{"formula": "clean germanium (111) surface with a 2×2 array of adatoms", "case": "reaction GeH3CH3(g) → GeH2CH3* + H* (dissociative adsorption; GeH2CH3 goes to the Ge rest atom and H to the Ge adatom) at an adatom and the nearest rest atom (bare Ge and bare Ge), 1.66 nm² simulation cell", "xc": "RPBE//r2SCAN+rVV10", "remark": "not checked against measurements", "pre-reaction adsorption energy, negative when bound [eV]": 0.18, "overall reaction energy, from the separated reactants to the product [eV]": -0.30}
{"formula": "3C-SiC", "sg": "F-43m", "case": "Si on C's site, net spin 1 μB at charge +1 and 0 μB at charge 0", "xc": "DD-r2SCAN", "remark": "the carrier changes its orbital on the way; such barriers missed their lab check, and real ones can be far lower", "classical electron-capture energy barrier from the crossing of the configuration-coordinate curves, initial charge +1 [eV]": 1.60, "activation barrier for capture of an electron at charge +1, Marcus model [eV]": 2.34, "Marcus barrier height for hole trapping at the defect with charge 0 [eV]": 0.01}
{"formula": "the reaction cyclo[C(CH3)(SiI)CHCHCHCH]* → cyclo[C(CH3)(Si)CHCHCHCH]* + I* on Sc/Si-terminated ScSi(010) (axes c < a < b)", "xc": "optB88-vdW//rev-vdW-DF2", "remark": "the same calculation in rev-vdW-DF2 missed its lab check", "activation energy (Ea) relative to the adsorbed reactant state [eV]": 0.02}
{"formula": "ZrO2(001) (monoclinic, clean surface)", "case": "ordered monolayer of the carboxylic acid C5H10O2 (R-COOH → RCOO* + H*, R = butyl, H* on a surface anion), molecules packed at 2.48 per nm², 2 to a cell", "xc": "rev-vdW-DF2", "remark": "this kind of calculation missed its lab check; includes a rearrangement of the surface", "film thickness from the topmost atom of the uncoated substrate to the topmost atom of the monolayer, ignoring hydrogen [Å]": 4.3}
{"formula": "clean Mo(100) surface after uptake of 7.6 Br atoms/nm²", "case": "removal of one surface atom as MoBr4(g), in-plane supercell area: 0.79 nm2", "xc": "rev-vdW-DF2//r2SCAN+rVV10", "remark": "not checked against measurements; an upper bound; r2SCAN+rVV10's magnetism here may be an artefact", "lowest-energy removal cost among the sites examined, any ligands taken off the surface [eV]": 8.26}
{"formula": "fluorinated (-111)-oriented surface of monoclinic-phase HfO2 with fluorine at 18.3 atoms per square nanometre", "case": "one impact of a neutral 25 eV Ne atom, 0° incidence (along the normal), aimed 0.1 Å from the top Hf atom, passing an F 1.8 Å above the top at 0.54 Å and an Hf at the top at 0.10 Å, slab temperature 0 K", "xc": "r2SCAN molecular dynamics", "remark": "one trajectory, not a mean", "largest depth attained by Ne along the inward normal from the uppermost host atom (negative above it) [Å]": -1.74, "closest-approach distance r_min of the projectile to any fluorine atom [Å]": 1.30, "closest-approach distance r_min of the projectile to any hafnium atom [Å]": 2.35, "closest-approach distance r_min of the projectile to any oxygen atom [Å]": 1.87, "maximum recoil energy of any O target atom [eV]": 0.92, "maximum recoil energy of any Hf target atom [eV]": 0.72}
{"formula": "zinc-doped wurtzite BeO (25% of cation sites)", "case": "no applied stress, one SQS realization with cell contents Be36Zn12O48", "xc": "HSE06", "remark": "not checked against measurements", "lattice constant a [Å]": 2.829, "cell parameter c [Å]": 4.572}
{"formula": "aqueous cleavage of the Ge-Si bond of Ge(OH)2-Si on an edge of a ten-atom cage cut from silicon and capped with H, as on a (100) face, with Si elsewhere (a cluster model of SiGe) by OH⁻", "case": "microsolvated by 3 extra waters, 1 mol/L etchant, associative route", "xc": "r2SCAN-D4/SMD//B3LYP-D4", "remark": "this method missed its lab check", "ΔG(separated reactants → reactant complex) at 25 °C [kJ/mol]": -6.6, "Gibbs free energy change at 25 °C from the separated reactants to transition state 1 (Ge-O bond-forming step) [kJ/mol]": 32.1, "Gibbs free energy of the first intermediate (adduct) relative to the separated reactants at 25 °C [kJ/mol]": 22.9, "G_rel of intermediate 2 after bond scission and attachment of a new group to the center (25 °C, reference: separated reactants) [kJ/mol]": 36.4, "relative Gibbs energy of the third transition state (hydrogen transfer, 25 °C, separated reactants = 0) [kJ/mol]": 49.9, "relative Gibbs energy of the post-reaction complex (25 °C, separated reactants as zero) [kJ/mol]": -2.3}